substitutional Mn on the Sc site at the Σ5 (210)[001] symmetric tilt grain boundary in L1₂-ordered Al3Sc, segregation site: most open Sc, boundary area per solute atom = 1.12 nm² | r²SCAN (remark: not checked against measurements) | segregation energy from a substitutional site in bulk Al3Sc (negative if bound): 0.17 eV